| Compound | Symmetry | System | Theory | Result |
|---|---|---|---|---|
| BaPtZn3(100) slab | I4mm | d_slab = 8.8 Å | DFT (LDA) | computed band gap 0.0 eV |
| Sr2Sn3O8 | C2/m | - | DFT-r2SCAN | electron effective mass 0.36 m_e |